r2SCAN+rVV10 gives Au2 Cl6 Te1 (#12) a volume of 30 Å³/atom.